Calculated properties

Compound & Symmetry & Method & Cell volume per atom [Å^3/atom] \\
\hline
Hf4GaAlC2 & P-6m2 & PBEsol & 16.1 \\
Sc$_{2}$AlH$_{2}$ & P$\bar{3}$m1 & r²SCAN & 14.0 \\